rev-vdW-DF2 gives the reaction Ni(iPr-dad)2* → Ni(CH3CH(CH3)NCHCNCH(CH3)CH3)(iPr-dad)* + H* on Si-terminated NiSi2(111) (iPr-dad: 1,4-diisopropyl-1,4-diazabutadiene) (remark: this method missed its lab check) a forward barrier Ea,fwd, referenced to the adsorbed reactant of 1.25 eV and a TS energy vs. gas-phase reactant of -0.03 eV. r2SCAN predicts that La on Zr's site in a stack of orthorhombic Hf0.5Zr0.5O2 between TiN(111) electrodes with 5.6 more O per nm² (2.9 Å from the electrode's outer plane at interface 2, at a site bonded to 6 O, 6.3×10¹³ per cm²) (remark: one site in one model; the oxide holds a little charge at the Fermi level; only its sign was checked against measurements) has a Δφbn (positive if EWF rises) of 0.14 eV. r2SCAN ΔSCF on r2SCAN+rVV10 geometries gives a C atom (in C3H7Cl2Si; bonded to 3 H and C) of reacted Si(nPr)Cl3 (split into C3H7Cl2Si (on Hf and O) and Cl (on Hf)) on hydroxylated monoclinic HfO2(-111), with 2.3 terminal OH and 2.3 bridging OH per nm² (coverage 0.76 per nm²) (remark: its lab check passed, but had no case like this; other products may be lower) a C 1s BE (vs. E_vac of the adsorbate-free surface, one-point calibration to experiment) of 289.48 eV. DD-PBE0 on HSE06 geometries gives the Cu–C complex (Cu_i–C_Si) in low quartz (O2Si) (charge 0, spin 1/2, about C2 symmetry, nucleus: O with 1 C at 1.28 Å and 1 Si at 1.67 Å, 2.82 Å from the atom with the most spin, mean of 2 alike) an isotropic part of the ¹⁷O hyperfine tensor of -10.7 MHz, a uniaxial hyperfine constant b of the oxygen-17 nucleus (A∥ = a + 2b) of -4.03 MHz and a site spin magnetisation (Voronoi-cell integration) of 0.011 electrons. r2SCAN on r2SCAN+rVV10 geometries predicts that a slab model of the orthorhombic Pca21 ZrO2 (100) surface (free-standing, 6 cation layers) (polar along c, each face carrying 2 HCl per 26 Å² surface cell) (remark: not checked against measurements) has a surface energy (mean of both faces, relative to the crystal and free HCl at 0 K) of -0.07 J m-2, a formation energy relative to monoclinic P21/c bulk and gas-phase HCl at 0 K of 31.2 meV per cation, an E_rel of the parent crystal (reference: bulk monoclinic P21/c) of 50.0 meV per cation and a mean HCl uptake energy per molecule, relative to the adsorbate-free film (negative if downhill) of -1.265 eV. PBEsol (partly with r2SCAN force constants) + T-matrix and Boltzmann transport predicts that a C-for-O substitution (C_O) in β-Ga2O3 (C2/m, monoclinic) (three-coordinate oxygen site adjoining two Ga-centered tetrahedra, defect charge +4, carbon displaced on relaxation, akin to a vacancy-interstitial complex, scattering by free carriers excluded, 1 × 10^20 defects per cm³, averaged over crystal directions) (remark: the same calculation in r2SCAN missed its lab check on dopants that give free carriers; rough, as an atom is too loosely held to be harmonic) has a lattice thermal conductivity κL at 300 K in the mass-only approximation for defect scattering of 16.9 W/m·K. r2SCAN with half a core hole gives an O atom (neighbours Ga at 1.86 Å (which has 4 O), Ga at 1.86 Å (4 O), Zn at 2.06 Å (4 O); 2.3 Å from the defect) at an O vacancy (charge +2; the missing O was bonded to 1 In, 1 Ga and 1 Zn; nearest metals Ga at 2.3 Å, Zn at 2.4 Å, In at 2.5 Å, Ga at 2.7 Å and Zn at 3.2 Å) in non-crystalline In–Ga–Zn oxide with [In]:[Ga]:[Zn] = 1:3:6 (smeared by 1 eV, energy axis anchored to the peak position measured for ZnO) (remark: such values missed their lab check; a learned potential made the glass) a position of the 5th of 5 absorption peaks at the O K edge of 547.0 eV. CCSD(T)//ωB97X-D3(BJ) predicts that the gas-phase reaction e + W(O)H2 → W(O)H + H⁺ + 2e (remark: not checked against measurements; some of this molecule's thresholds have a large triples correction) has an Eth (thermochemical, 0 K) of 16.91 eV.